Calculated properties

When an OsCs2O2F4(010) slab (space group C2/m) (6.3 Å thin film) is calculated with HSEsol+SOC, the calculated band gap is 3.13 eV. When Cu5Co2 (space group C2/m) is calculated with DFT-r2SCAN, the calculated band gap is 0.00 eV.